Within r2SCAN, AlAgTi (No. 71) is found to have a V/N of 16 A^3/atom.
Within r2SCAN, TaNaF6 (No. 132) is found to have a V/N of 14 A^3/atom.
Within r2SCAN, Fe2GdSi2 (No. 139) (remark: doubtful: the cell isn't fully relaxed) is found to have a V/N of 15 A^3/atom.
HfZr3V4Ge4 (I4mm) was studied in r2SCAN, where its V/N equals 17 A^3/atom.
Within rSCAN, AlScBi2O6 (No. 146) is found to have a V/N of 12 A^3/atom.
ordered Hg0.5Zn0.5S (No. 156) was studied in PBEsol, where its V/N equals 22 A^3/atom.
AlS (No. 58) was studied in r2SCAN, where its V/N equals 23 A^3/atom.
Within r2SCAN, Ba2YTaO6 (I4/m) is found to have a V/N of 15 A^3/atom.